Simulation summary

Crystal, Symmetry, System, Theory, Result, experimental value
P2OS2, Cmc21, -, HSE06+D3(BJ), calculated bandgap 2.1 eV, -
ScMnNi2, P4/mmm, -, revTPSS, electronic density of states near the Fermi level (within about 0.4 eV) 0.636 states/eV per atom; spin polarization near the Fermi level -52.22 %; maximum local spin moment 3.531 μB, -
Rb2AuAgS2, C2/m, -, PBE0, calculated bandgap 3.2 eV, -
Pd4Se, P-42_1c, +1.2% uniaxial deformation along [001], PET-OMAD-S (machine-learned potential), lowest zone-centre optic mode frequency (negative when imaginary) 56.35 cm⁻¹, -
MgSiO3, Ibam, -, DFT-r2SCAN, unit cell dimension a 9.487 Å; b-axis lattice constant 10.76 Å; unit-cell parameter c 5.468 Å; mass per unit volume 2.390 g cm⁻³; nearest-neighbor distance averaged over all atoms 1.682 Å; min. Si–1NN distance 1.614 Å, "MgSiO3 (enstatite, Pbca): density 3190 kg/m³"
ScTiNO2, I2_12_12_1, -, MACE-MPA-0+D3(BJ) (machine-learned potential), ΔEf -2.8 eV atom⁻¹, -
Pt5Ga, C2/m, -, DFT-PBEsol, electronic density of states near the Fermi level (within about 0.2 eV) 0.893 states/eV per atom; polycrystalline shear modulus in the Voigt-Reuss-Hill approximation 62.36 GPa; E_VRH 173.0 GPa; Poisson's ratio (Hill) 0.387; isotropic aggregate VP 4.173 km/s; polycrystalline shear wave velocity 1.790 km/s, -
MgHg3ZnTe5, R3m, +2.4% uniaxial deformation along [11-20], DFT-PBEsol, strain energy 2.249 meV atom⁻¹; uniaxial stress (tension positive) 0.921 GPa, -
InGa2SbAs2, Cm, -, PET-OMAD-S (machine-learned potential), volume per atom 26 Å3/atom, -
Cs2KMoBrF5, I4mm, -3% biaxial strain parallel to (001), CHGNet 0.3.0+D3(BJ) (machine-learned potential), strain energy 6.505 meV atom⁻¹; average of the two in-plane principal stresses (tension taken as positive) -1.344 GPa, -
Sr2CrWO6 double perovskite, I4/m, -, DFT-r2SCAN, electronic density of states near the Fermi level (within about 0.2 eV) 0.179 states/eV per atom; spin polarization near the Fermi level -100 %; maximum local spin moment 2.282 μB, -
Ru3As2P10, P1, -, r2SCAN+D3(BJ)-ATM, ΔEf -0.5 eV atom⁻¹, -
Ta3CuZn2, P4/mmm, -, DFT-PBEsol, lowest zone-centre optic mode frequency (negative when imaginary) 79.14 cm⁻¹, -
MgZn3O4, P-4m2, -, DFT-r2SCAN, unit cell dimension a 3.232 Å; unit-cell parameter c 9.066 Å; mass per unit volume 4.988 g cm⁻³; nearest-neighbor distance averaged over all atoms 1.971 Å, -
Pt2CuLi, Fm-3m, on the lattice of Pt2CuZn, DFT-HSE06, calculated bandgap 0.0 eV, -
Ta2RuAl3, P6_3/mmc, -, MACE-MPA-0 (machine-learned potential), ΔEf -0.4 eV atom⁻¹, -